DFT results

monoclinic ZrO$_2$, complex formed by a substitutional chlorine impurity at the oxygen site and a substitutional strontium impurity at the zirconium site, charge state -2, total spin 1/2, O site with CN = 3 (avg. O–Zr 2.09 Å), point group ≈ C1 by DD-PBE0 on HSE06 geometries → total spin population on the Cl atoms 0.01 electrons, total spin population on the O atoms 0.28 electrons, total spin population on the Sr atoms 0.00 electrons, total spin population on the Zr atoms 0.71 electrons